Simulation summary

Compound	Space group	Case	Functional	Remark	Result
CsEuBr3	Pnma	(001) surface, ending in 2 Br over Br, from the bulk band edges	HSE	-	ionization potential 5.3 eV
La3O6V (110) surface	#36	top layer O, then La, O and V, from the bulk band edges	HSE	-	ionization potential 3.2 eV
corundum (Al2O3)	-	(10-11) facet, top layer O, then Al, O and Al	r²SCAN	-	outer atoms move out from slab middle (O) 0.13 Å
WS2	P63/mmc	Mn migration by the interstitial mechanism, bulk 2H, charge 0, unpaired electrons: 3	r²SCAN	In r2SCAN, at the highest saddle, 1.0 electrons are in levels that lie above the host's conduction edge or under 0.15 eV below it, so they may be the host's, and the defect may not hold this charge there	migration barrier (within the (0 0 1) plane) 0.45 eV
CaMgP2Se6	#146	-	r²SCAN+rVV10	-	layer strain when freed 0.0 %; layer spacing in the crystal 6.78 Å; shortest contact between layers 3.86 Å
Li7NbO6	#146	niobium on the lithium site, site 3a at 0 0 0	HSE	The perfect crystal gains by a distortion that a defect or a carrier set off in another calculation, so it is probably unstable at 0 K, and these numbers are for the undistorted form	transition level above valence band (+1/0) 4.13 eV; transition level below conduction band (+1/0) 1.23 eV; transition level above valence band (0/-1) 4.44 eV; transition level below conduction band (0/-1) 0.93 eV; transition level above valence band (-1/-2) 5.14 eV; transition level below conduction band (-1/-2) 0.23 eV
GeLa (021) surface	#63	top layer La, then Ge	r²SCAN	-	surface energy 0.8 J/m2
Cu3SbSe4	#121	palladium dissolved at low concentration	r²SCAN	it replaces Sb; with a chemical potential of -0.5 eV for the replaced atom	heat of solution from its element -0.14 eV
Al2Cu2SeTe3 (110) surface	#5	top layer Se, then Al, from the bulk band edges	HSE	-	electron affinity 3.5 eV
Bi2Al4O9	Pbam	Si on Al's site, site 4h at 0.15 0.66 0.5	r²SCAN with HSE06 band edges	further charges may be stable	emission width at 300 K (hole capture at charge 0) 0.61 eV
Sr3W2O9	C2/c	La on Sr's site, site 4e at 0 0.24 0.25	r²SCAN with HSE06 band edges	further charges may be stable	zero phonon line (hole capture at charge 0) 3.71 eV; relaxation energy (hole capture at charge 0) 0.84 eV; mean phonon energy (hole capture at charge 0) 78 meV; lower bound on the Huang Rhys factor (hole capture at charge 0) 10.8; classical barrier to nonradiative capture (hole capture at charge 0) 2.44 eV; emission peak if radiative (hole capture at charge 0) 2.87 eV
Co3S4 (111) surface	#227	top layer half a layer of Co, then S, from the bulk band edges	r²SCAN	-	electron affinity 5.5 eV
AgInMg2Se4	#121	magnesium on the silver site, in the growth that favours it most	r²SCAN+rVV10 with HSE06 band edges	-	formation energy with Fermi level in mid gap 0.02 eV
Mn2Na14O9 (0001) surface	#147	top layer 3 Na, then 3 O	r²SCAN+U	-	moment within spheres of topmost atoms (Mn) 4.01 μB
AlF3	P4/nmm	Cl on F's site, site 8j at 0.12 0.12 0.09	r²SCAN with HSE06 band edges	-	unpaired electrons (charge +2) 0.00; unpaired electrons (charge +1) 1; unpaired electrons (charge 0) 0.00
CdSe5Zn4 (001) surface	#119	top layer half a layer of Zn, then Se, Zn, Se, Zn, Se and Zn, from the bulk band edges	r²SCAN	-	electron affinity 4.1 eV